{"formula": "Sr6Bi3O", "sg": "Cmc21, #36", "xc": "r2SCAN+rVV10", "average Bader charge of Sr [e]": 1.36, "average Bader charge of Bi [e]": -2.19, "average Bader charge of O [e]": -1.59}
{"formula": "ordered KLiSe0.5S0.5", "sg": "P4mm, #99", "xc": "DFT-r2SCAN", "average Bader charge of K [e]": 0.78, "average Bader charge of Li [e]": 0.88, "average Bader charge of Se [e]": -1.64, "average Bader charge of S [e]": -1.67}
{"formula": "MgCoBr4", "sg": "C2/m, #12", "xc": "r2SCAN+U+rVV10", "average Bader charge of Mg [e]": 1.71, "average Bader charge of Co [e]": 1.14, "average Bader charge of Br [e]": -0.71}
{"formula": "ZrTi7Ni5", "sg": "Imm2, #44", "xc": "DFT-r2SCAN", "average Bader charge of Zr [e]": 0.97, "average Bader charge of Ti [e]": 0.80, "average Bader charge of Ni [e]": -1.32}
{"formula": "CaBi2InO6", "sg": "R3, #146", "xc": "DFT-r2SCAN", "average Bader charge of Ca [e]": 1.59, "average Bader charge of Bi [e]": 2.02, "average Bader charge of In [e]": 1.94, "average Bader charge of O [e]": -1.26}
{"formula": "C10H21Cl2N3OPt", "sg": "P-1, #2", "xc": "r2SCAN+rVV10", "average Bader charge of N [e]": -1.12, "average Bader charge of H [e]": 0.09, "average Bader charge of Pt [e]": 0.62, "average Bader charge of C [e]": 0.34, "average Bader charge of O [e]": -1.26, "average Bader charge of Cl [e]": -0.58}
{"formula": "Mn13Ga9", "sg": "C2/m, #12", "xc": "DFT-r2SCAN", "average Bader charge of Mn [e]": 0.30, "average Bader charge of Ga [e]": -0.43}
{"formula": "Tl3Ca2SbO6", "sg": "C2/m, #12", "xc": "DFT-r2SCAN", "average Bader charge of Tl [e]": 0.66, "average Bader charge of Ca [e]": 1.58, "average Bader charge of Sb [e]": 2.95, "average Bader charge of O [e]": -1.35}
{"formula": "TiTaNbPd", "sg": "F-43m, #216", "xc": "DFT-r2SCAN", "average Bader charge of Ti [e]": 1.22, "average Bader charge of Ta [e]": 0.52, "average Bader charge of Nb [e]": -0.26, "average Bader charge of Pd [e]": -1.48}
{"formula": "YCuAgSi2", "sg": "I-4m2, #119", "xc": "DFT-r2SCAN", "average Bader charge of Y [e]": 1.72, "average Bader charge of Cu [e]": -0.17, "average Bader charge of Ag [e]": -0.55, "average Bader charge of Si [e]": -0.50}
{"formula": "Sc3Ir2Sn3", "sg": "P-62m, #189", "xc": "DFT-r2SCAN", "average Bader charge of Sc [e]": 1.57, "average Bader charge of Ir [e]": -1.79, "average Bader charge of Sn [e]": -0.37}
{"formula": "LiY6In5", "sg": "Cmmm, #65", "xc": "DFT-r2SCAN", "average Bader charge of Li [e]": 0.83, "average Bader charge of Y [e]": 1.37, "average Bader charge of In [e]": -1.81}
{"formula": "C10H14Cl2MnN2O2", "sg": "P-1, #2", "xc": "r2SCAN+rVV10", "average Bader charge of N [e]": -1.37, "average Bader charge of H [e]": 0.23, "average Bader charge of Mn [e]": 1.52, "average Bader charge of C [e]": 0.20, "average Bader charge of O [e]": -1.26, "average Bader charge of Cl [e]": -0.76}
{"formula": "La3NiAu", "sg": "C2/m", "xc": "DFT-r2SCAN", "average Bader charge of La [e]": 0.98, "average Bader charge of Ni [e]": -1.25, "average Bader charge of Au [e]": -1.68}
{"formula": "Ag5Se2S", "sg": "Imm2", "xc": "DFT-r2SCAN", "average Bader charge of Ag [e]": 0.35, "average Bader charge of Se [e]": -0.54, "average Bader charge of S [e]": -0.70}
{"formula": "Ti4Zn2N", "sg": "Fd-3m", "xc": "DFT-r2SCAN", "average Bader charge of Ti [e]": 1.12, "average Bader charge of Zn [e]": -1.30, "average Bader charge of N [e]": -1.87}
{"formula": "Bi2Se2S", "sg": "Immm, #71", "xc": "r2SCAN+rVV10", "average Bader charge of Bi [e]": 1.23, "average Bader charge of Se [e]": -0.75, "average Bader charge of S [e]": -0.96}
{"formula": "C10H12O3N2", "sg": "P1, #1", "xc": "r2SCAN+rVV10", "average Bader charge of C [e]": 0.50, "average Bader charge of H [e]": 0.12, "average Bader charge of O [e]": -1.21, "average Bader charge of N [e]": -1.44}
{"formula": "NaNpMo2O8", "sg": "I-4, #82", "xc": "r2SCAN+U", "average Bader charge of Na [e]": 0.91, "average Bader charge of Np [e]": 2.34, "average Bader charge of Mo [e]": 2.79, "average Bader charge of O [e]": -1.10}
{"formula": "Nb4GaC2As", "sg": "P-6m2", "xc": "DFT-r2SCAN", "average Bader charge of Nb [e]": 1.39, "average Bader charge of Ga [e]": -0.73, "average Bader charge of C [e]": -1.87, "average Bader charge of As [e]": -1.10}
{"formula": "Sc3InSn2", "sg": "C2/c, #15", "xc": "DFT-r2SCAN", "average Bader charge of Sc [e]": 1.35, "average Bader charge of In [e]": -1.19, "average Bader charge of Sn [e]": -1.43}
{"formula": "SrNi2TeO6", "sg": "R3, #146", "xc": "r2SCAN+U", "average Bader charge of Sr [e]": 1.63, "average Bader charge of Ni [e]": 1.36, "average Bader charge of Te [e]": 3.37, "average Bader charge of O [e]": -1.28}
{"formula": "La12Co5Ru", "sg": "C2/m, #12", "xc": "r2SCAN+rVV10", "average Bader charge of La [e]": 0.78, "average Bader charge of Co [e]": -1.51, "average Bader charge of Ru [e]": -1.76}
{"formula": "ZrPd9Ga2", "sg": "P4/mmm", "xc": "DFT-r2SCAN", "average Bader charge of Zr [e]": 1.83, "average Bader charge of Pd [e]": -0.35, "average Bader charge of Ga [e]": 0.66}